Calculated properties

CdHg2Te4Zn (space group Amm2, no. 38) / Stillinger-Weber (force field) / G_Hill: 17.37 GPa / Young's modulus (Voigt–Reuss–Hill average): 46.20 GPa / ν_VRH: 0.330 / v_L (polycrystal): 3.128 km/s / polycrystalline shear wave velocity: 1.577 km/s / Θ_D (elastic): 165.2 K
TiCo3B (space group Pm-3m) / MACE-MPA-0 (machine-learned potential) / G_Hill: 96.54 GPa / Young's modulus (Voigt–Reuss–Hill average): 248.6 GPa / elastic stiffness constant C11: 417.6 GPa / elastic stiffness constant C12: 84.00 GPa / elastic stiffness constant C44: 65.83 GPa / ν_VRH: 0.288
As2GaIn2P (space group Cm, no. 8) / PET-OMAD-S (machine-learned potential) / G_Hill: 29.63 GPa / Young's modulus (Voigt–Reuss–Hill average): 76.35 GPa / ν_VRH: 0.288 / hardness (Vickers, empirical estimate): 4.474 GPa / v_L (polycrystal): 4.360 km/s / polycrystalline shear wave velocity: 2.377 km/s
Br2Cl2Cs2InK (space group P2/m, no. 10) / PET-OMAD-S (machine-learned potential) / G_Hill: 6.76 GPa / Young's modulus (Voigt–Reuss–Hill average): 17.73 GPa / max. Γ phonon freq. (computed cell): 127.4 1/cm / ν_VRH: 0.311 / v_L (polycrystal): 2.627 km/s / polycrystalline shear wave velocity: 1.377 km/s
Cs3FO4Te (space group P-43m, no. 215) / SevenNet-l3i5+D3(BJ) (machine-learned potential) / G_Hill: 9.21 GPa / Young's modulus (Voigt–Reuss–Hill average): 24.50 GPa / elastic stiffness constant C11: 32.79 GPa / elastic stiffness constant C12: 19.73 GPa / elastic stiffness constant C44: 11.59 GPa / ν_VRH: 0.331
HgMg2Te4Zn (space group I-42m, no. 121) / MACE-MPA-0 (machine-learned potential) / G_Hill: 14.44 GPa / Young's modulus (Voigt–Reuss–Hill average): 38.33 GPa / elastic stiffness constant C11: 48.97 GPa / elastic stiffness constant C12: 30.60 GPa / elastic stiffness constant C13: 31.12 GPa / elastic stiffness constant C33: 48.56 GPa
TaTi5 (space group P-1, no. 2) / SevenNet-l3i5 (machine-learned potential) / G_Hill: 10.78 GPa / Young's modulus (Voigt–Reuss–Hill average): 31.33 GPa / ν_VRH: 0.453 / v_L (polycrystal): 4.343 km/s / polycrystalline shear wave velocity: 1.270 km/s / Θ_D (elastic): 166.3 K
AsLa2O2 (space group I4/mmm, no. 139) / SevenNet-l3i5 (machine-learned potential) / G_Hill: 27.66 GPa / Young's modulus (Voigt–Reuss–Hill average): 70.87 GPa / elastic stiffness constant C11: 105.2 GPa / elastic stiffness constant C12: 58.67 GPa / elastic stiffness constant C13: 18.68 GPa / elastic stiffness constant C33: 93.33 GPa
CuHg2InS4 (space group Cm, no. 8) / r2SCAN / G_Hill: 19.32 GPa / Young's modulus (Voigt–Reuss–Hill average): 52.44 GPa / ν_VRH: 0.357 / v_L (polycrystal): 3.729 km/s / polycrystalline shear wave velocity: 1.759 km/s / Θ_D (elastic): 205.7 K
sodium hexafluorohafnate (space group P-31m, no. 162) / PET-MAD-S 1.6 (machine-learned potential) / G_Hill: 25.15 GPa / Young's modulus (Voigt–Reuss–Hill average): 64.41 GPa / elastic stiffness constant C11: 70.53 GPa / elastic stiffness constant C12: 29.67 GPa / elastic stiffness constant C13: 41.29 GPa / elastic stiffness constant C33: 78.71 GPa
t-lanthanum vanadate / PBEsol / G_Hill: 34.82 GPa / Young's modulus (Voigt–Reuss–Hill average): 94.97 GPa / elastic stiffness constant C11: 198.8 GPa / elastic stiffness constant C12: 38.21 GPa / elastic stiffness constant C13: 77.83 GPa / elastic stiffness constant C33: 297.0 GPa
CuHfNiPt (space group Pmmm, no. 47) / SevenNet-0 (machine-learned potential) / G_Hill: 52.13 GPa / Young's modulus (Voigt–Reuss–Hill average): 141.5 GPa / ν_VRH: 0.357 / v_L (polycrystal): 4.117 km/s / polycrystalline shear wave velocity: 1.939 km/s / Θ_D (elastic): 264.4 K
AsMg5P7 (space group Cm, no. 8) / PET-OMat-S (machine-learned potential) / G_Hill: 43.53 GPa / Young's modulus (Voigt–Reuss–Hill average): 105.1 GPa / ν_VRH: 0.207 / v_L (polycrystal): 6.492 km/s / polycrystalline shear wave velocity: 3.944 km/s / Θ_D (elastic): 487.4 K
BrI7O2W2 (space group P1, no. 1) / rVV10 / G_Hill: 16.24 GPa / Young's modulus (Voigt–Reuss–Hill average): 41.40 GPa / max. Γ phonon freq. (computed cell): 776.9 1/cm / mixing energy relative to WOBr4 and WOI4 in the I4 structure: 0.885 meV atom⁻¹ / ν_VRH: 0.275
Ga2OSc6 (space group Fm-3m, no. 225) / r2SCAN / G_Hill: 43.17 GPa / Young's modulus (Voigt–Reuss–Hill average): 110.9 GPa / elastic stiffness constant C11: 124.6 GPa / elastic stiffness constant C12: 66.06 GPa / elastic stiffness constant C44: 56.00 GPa / ν_VRH: 0.284
Cu2O4SiZn (space group C2/m, no. 12) / SevenNet-l3i5 (machine-learned potential) / G_Hill: 53.22 GPa / Young's modulus (Voigt–Reuss–Hill average): 142.2 GPa / ν_VRH: 0.336 / v_L (polycrystal): 6.269 km/s / polycrystalline shear wave velocity: 3.117 km/s / Θ_D (elastic): 471.4 K
BaLaHf2O5 (space group P4/mmm) / MACE-MPA-0 (machine-learned potential) / G_Hill: 73.33 GPa / Young's modulus (Voigt–Reuss–Hill average): 190.8 GPa / elastic stiffness constant C11: 298.4 GPa / elastic stiffness constant C12: 130.8 GPa / elastic stiffness constant C13: 90.84 GPa / elastic stiffness constant C33: 234.6 GPa
BaC2Fe2 (space group I4/mmm, no. 139) / MACE-MPA-0 (machine-learned potential) / G_Hill: 54.51 GPa / Young's modulus (Voigt–Reuss–Hill average): 141.1 GPa / elastic stiffness constant C11: 251.6 GPa / elastic stiffness constant C12: 65.86 GPa / elastic stiffness constant C13: 47.53 GPa / elastic stiffness constant C33: 207.9 GPa
Ga5InN7Sc (space group R3m, no. 160) / PET-MAD-S 1.6 (machine-learned potential) / G_Hill: 76.54 GPa / Young's modulus (Voigt–Reuss–Hill average): 199.4 GPa / elastic stiffness constant C11: 305.3 GPa / elastic stiffness constant C12: 107.8 GPa / elastic stiffness constant C13: 83.40 GPa / elastic stiffness constant C33: 358.1 GPa
GeSi5Sn2 (space group Pm, no. 6) / PBEsol / G_Hill: 43.73 GPa / Young's modulus (Voigt–Reuss–Hill average): 108.8 GPa / max. Γ phonon freq. (computed cell): 453.0 1/cm / mixing energy relative to SnGe3 and SnSi3 in the R3m structure: 9.260 meV atom⁻¹ / ν_VRH: 0.244 / hardness (Vickers, empirical estimate): 6.603 GPa
NaLi2MoF6 (space group R-3) / MACE-MPA-0 (machine-learned potential) / G_Hill: 24.18 GPa / Young's modulus (Voigt–Reuss–Hill average): 62.39 GPa / elastic stiffness constant C11: 80.95 GPa / elastic stiffness constant C12: 27.67 GPa / elastic stiffness constant C13: 32.19 GPa / elastic stiffness constant C33: 104.9 GPa
HfRu4V3 (space group P4/mmm, no. 123) / MACE-MPA-0 (machine-learned potential) / G_Hill: 55.10 GPa / Young's modulus (Voigt–Reuss–Hill average): 151.5 GPa / elastic stiffness constant C11: 301.8 GPa / elastic stiffness constant C12: 139.5 GPa / elastic stiffness constant C13: 187.3 GPa / elastic stiffness constant C33: 207.6 GPa
Hg3SeTe3Zn (space group R3m, no. 160) / PET-OMat-S (machine-learned potential) / G_Hill: 14.91 GPa / Young's modulus (Voigt–Reuss–Hill average): 39.37 GPa / elastic stiffness constant C11: 59.97 GPa / elastic stiffness constant C12: 25.97 GPa / elastic stiffness constant C13: 22.37 GPa / elastic stiffness constant C33: 66.74 GPa
Sc2Co3Pt (space group R-3m) / SevenNet-l3i5 (machine-learned potential) / G_Hill: 45.61 GPa / Young's modulus (Voigt–Reuss–Hill average): 124.4 GPa / elastic stiffness constant C11: 234.9 GPa / elastic stiffness constant C12: 124.4 GPa / elastic stiffness constant C13: 116.9 GPa / elastic stiffness constant C33: 191.1 GPa
BeP2Sb2Si2Zn (space group C2, no. 5) / PET-OMat-S (machine-learned potential) / G_Hill: 40.75 GPa / Young's modulus (Voigt–Reuss–Hill average): 101.7 GPa / max. Γ phonon freq. (computed cell): 493.3 1/cm / mixing energy relative to BeZnSi2P4 and BeZnSi2Sb4 in the I-4 structure: 76.13 meV atom⁻¹ / ν_VRH: 0.248 / v_L (polycrystal): 5.444 km/s
AuRhSn2 (space group P-3m1, no. 164) / MACE-MPA-0 (machine-learned potential) / G_Hill: 28.45 GPa / Young's modulus (Voigt–Reuss–Hill average): 77.99 GPa / elastic stiffness constant C11: 124.2 GPa / elastic stiffness constant C12: 90.28 GPa / elastic stiffness constant C13: 71.08 GPa / elastic stiffness constant C33: 199.4 GPa
BaBiCaO6P (space group R3, no. 146) / MACE-MPA-0+D3(BJ) (machine-learned potential) / G_Hill: 42.27 GPa / Young's modulus (Voigt–Reuss–Hill average): 113.4 GPa / elastic stiffness constant C11: 202.4 GPa / elastic stiffness constant C12: 97.78 GPa / elastic stiffness constant C13: 64.47 GPa / elastic stiffness constant C33: 215.4 GPa
Al2CuNi (space group R3m, no. 160) / PET-OMat-S (machine-learned potential) / G_Hill: 54.23 GPa / Young's modulus (Voigt–Reuss–Hill average): 141.7 GPa / elastic stiffness constant C11: 175.3 GPa / elastic stiffness constant C12: 94.61 GPa / elastic stiffness constant C13: 73.65 GPa / elastic stiffness constant C33: 276.2 GPa
Ag2Se2SnTe (space group Cmc21, no. 36) / PET-OMat-S (machine-learned potential) / G_Hill: 12.65 GPa / Young's modulus (Voigt–Reuss–Hill average): 34.30 GPa / ν_VRH: 0.355 / v_L (polycrystal): 3.171 km/s / polycrystalline shear wave velocity: 1.502 km/s / Θ_D (elastic): 160.8 K
PdSrZn (space group P-6m2, no. 187) / PET-OMat-S (machine-learned potential) / G_Hill: 16.35 GPa / Young's modulus (Voigt–Reuss–Hill average): 43.93 GPa / elastic stiffness constant C11: 84.08 GPa / elastic stiffness constant C12: 58.14 GPa / elastic stiffness constant C13: 32.53 GPa / elastic stiffness constant C33: 45.33 GPa
MgLaRu2Ge2 (space group P4mm) / PET-OMat-S (machine-learned potential) / G_Hill: 37.39 GPa / Young's modulus (Voigt–Reuss–Hill average): 97.96 GPa / elastic stiffness constant C11: 179.1 GPa / elastic stiffness constant C12: 60.12 GPa / elastic stiffness constant C13: 49.78 GPa / elastic stiffness constant C33: 115.8 GPa
Ag3Br6Lu (space group R3, no. 146) / PBEsol / G_Hill: 7.12 GPa / Young's modulus (Voigt–Reuss–Hill average): 20.15 GPa / elastic stiffness constant C11: 50.06 GPa / elastic stiffness constant C12: 35.58 GPa / elastic stiffness constant C13: 34.51 GPa